| Formula | Space group | System | Functional | Remark | Result |
|---|---|---|---|---|---|
| SnGeSiN$_4$ | P2$_1$/m | neutral vacancy on the germanium sublattice (V$_{\mathrm{Ge}}$), 28 atoms/cell | vdW-DF | - | cell spin magnetic moment 4 μ_B; largest atomic spin magnetic moment 0.865 μ_B |
| Mo$_3$WS$_8$ | Pmm2 | scandium-on-molybdenum substitution (Sc$_{\mathrm{Mo}}$) (site 2 of 3), 1-in-6 replacement | PBE+D3(BJ) | doubtful: the moment doesn't fit the electron count, so bands are partly filled on this k-mesh | cell spin magnetic moment 1.157 μ_B; largest atomic spin magnetic moment 0.220 μ_B |
| double perovskite Sr2AlTaO6 | Fm-3m | neutral Sr-on-Ta antisite, 40-atom cell | PBE | - | cell spin magnetic moment 3 μ_B; largest atomic spin magnetic moment 0.248 μ_B |
| cubic La2O3 | Ia-3 | Ba substituting for La (site 2 of 2), 1 in 16 | AM05 | doubtful: the moment doesn't fit the electron count, so bands are partly filled on this k-mesh | cell spin magnetic moment 0.538 μ_B; largest atomic spin magnetic moment 0.041 μ_B |
| NbTaLu$_2$O$_8$ | P2 | fluorine-on-oxygen substitution (F$_{\mathrm{O}}$) (site 2 of 4), 1-in-16 replacement | r2SCAN+D3(BJ)-ATM | - | cell spin magnetic moment 1 μ_B; largest atomic spin magnetic moment 0.375 μ_B |
| Sn$_4$S$_5$Se$_3$ | P1 | antimony-on-selenium substitution (Sb$_{\mathrm{Se}}$) (site 1 of 3), 1-in-6 replacement | rev-vdW-DF2 | doubtful | cell spin magnetic moment 0.223 μ_B; largest atomic spin magnetic moment 0.058 μ_B |
| tetragonal strontium carbide | I4/mmm | yttrium-on-strontium substitution (Y$_{\mathrm{Sr}}$), 1-in-8 replacement | rVV10 | doubtful: the moment doesn't fit the electron count, so bands are partly filled on this k-mesh | cell spin magnetic moment 0.552 μ_B; largest atomic spin magnetic moment 0.039 μ_B |
| germanium nitride | I$\bar{4}$3d | carbon-on-nitrogen substitution (C$_{\mathrm{N}}$), 1-in-16 replacement | PBEsol | - | cell spin magnetic moment 1 μ_B; largest atomic spin magnetic moment 0.355 μ_B |
| Al$_2$PAs | R3m | zinc-on-aluminum substitution (Zn$_{\mathrm{Al}}$) (next to 3 As and 1 P), 1-in-16 replacement | HSEsol | doubtful | cell spin magnetic moment 0.000 μ_B; largest atomic spin magnetic moment 0.000 μ_B |
| Si3Ge3N8 | Pm | Al substituting for Ge (site 3 of 3), 8.33% Al | PBEsol | doubtful: the moment doesn't fit the electron count, so bands are partly filled on this k-mesh | cell spin magnetic moment 0.667 μ_B; largest atomic spin magnetic moment 0.064 μ_B |
| Hg$_2$SSe | P3m1 | bismuth-on-sulfur substitution (Bi$_{\mathrm{S}}$) (site 1 of 2), 1-in-8 replacement | PBEsol | doubtful: the moment doesn't fit the electron count, so bands are partly filled on this k-mesh | cell spin magnetic moment 0.665 μ_B; largest atomic spin magnetic moment 0.097 μ_B |
| VGaSr$_2$O$_6$ | Fm$\bar{3}$m | neutral gallium on the vanadium site (Ga$_{\mathrm{V}}$), 40 atoms/cell | r2SCAN | doubtful | cell spin magnetic moment 0.039 μ_B |
| Al$_4$Se$_3$S | P3m1 | cadmium-on-aluminum substitution (Cd$_{\mathrm{Al}}$) (site 4 of 4), 1-in-16 replacement | LDA | - | cell spin magnetic moment 0.954 μ_B; largest atomic spin magnetic moment 0.167 μ_B |
| magnesium boron nitride | P6$_3$/mmc | silicon-on-boron substitution (Si$_{\mathrm{B}}$), 1-in-8 replacement | LDA | doubtful: the moment doesn't fit the electron count, so bands are partly filled on this k-mesh | cell spin magnetic moment 0.778 μ_B; largest atomic spin magnetic moment 0.366 μ_B |
| rock-salt LiCl | Fm-3m | Mg substituting for Li, 1 in 27 | r2SCAN+D3(BJ)-ATM | - | cell spin magnetic moment 1 μ_B; largest atomic spin magnetic moment 0.319 μ_B |
| vanadium pentoxide | Pnma | nitrogen-on-oxygen substitution (N$_{\mathrm{O}}$) (site 2 of 4), 1-in-20 replacement | PBE | - | cell spin magnetic moment 1.003 μ_B; largest atomic spin magnetic moment 0.465 μ_B |